| crystal | space group | theory | states at the Fermi level [per eV per atom] |
|---|---|---|---|
| Zr2Cu2Si3 | Cmcm | DFT-r2SCAN | 0.30 |